Calculated properties

Formula; Space group; Case; Method; Valence band maximum below the vacuum level [eV]
anatase hafnium dioxide; I41/amd, #141; (100) face, thickness t = 4.0 Å; PBE; 7.1